Computed values

| crystal | space group | case | functional | remark | isotropic component of the aluminum-27 hyperfine interaction [MHz] | ²⁷Al anisotropic hyperfine constant b (A∥ = a + 2b) [MHz] |
|---|---|---|---|---|---|---|
| wurtzite AlN | P63mc | Ta on Al's site, charge +1, spin 1/2, about Cs symmetry, nucleus: Al with 4 N at 1.88 to 1.91 Å, 3.26 Å from the atom with the most spin | HSE06 hybrid DFT | the isotropic part lacks core polarization | 26.7 | 2.27 |
| theta-aluminium oxide | - | Hf<sub>Al</sub>-Mg<sub>Al</sub>, charge -1, spin 1/2, on the Al site with 6 O at a mean 1.93 Å and the Al site with 6 O at a mean 1.93 Å, about C1 symmetry, nucleus: Al with 4 O at 1.75 to 1.79 Å, 3.0 Å from the atom with the most spin | HSE06 hybrid DFT | the isotropic part lacks core polarization | 17.0 | 6.12 |
| ordered Hf<sub>0.5</sub>Zr<sub>0.5</sub>O<sub>2</sub> | Pc | Al<sub>Hf</sub>-C<sub>O</sub>, polar orthorhombic phase, Hf and Zr in alternate (001) planes, charge 0, spin 1/2, on the O site with 2 Hf and 1 Zr at a mean 2.11 Å, about C1 symmetry, nucleus: Al with 3 O at 1.77 to 1.85 Å and 1 C at 1.93 Å, part of the defect, 1.93 Å from the atom with the most spin | PBEsol on HSE06 geometries | the isotropic part lacks core polarization | -42.3 | 1.70 |
| wurtzite GaN | P63mc | Al on Ga's site next to Cd on Ga's site, charge 0, spin 1/2, about Cs symmetry, nucleus: Al with 4 N at 1.85 to 1.91 Å, part of the defect, 3.38 Å from the atom with the most spin | r²SCAN on HSE06 geometries | the isotropic part lacks core polarization | -2.36 | -0.28 |